Calculations on a silicon vacancy with 3 added hydrogen atoms near the interface of Si$_3$N$_4$ on silicon(001) (1.2 Å into the Si from interface 1) with DFT-r2SCAN (remark: one site in one model; the same calculation in HSE06 missed its lab check) yield a (0/-1) charge transition level above the Si VBM of 0.58 eV.
With DFT-r2SCAN, we obtain for interstitial O near the interface of Hf0.5Zr0.5O2/SiO2 on Si(001) (0.9 Å into the amorphous SiO2 from interface 1, the upper (001) face of Si against SiO2, bonded to 2 Si at charge +1, bonded to 2 Si at charge -2) (remark: one site in one model; one charge is only metastable; its rebonding leaves an atom further out short of a bond; the defect moves or rebonds away from this site; not converged with the cell's size; its depth differs with its charge; the same calculation in HSE06 missed its lab check) a (-1/-2) charge transition level above the Si VBM of -1.49 eV.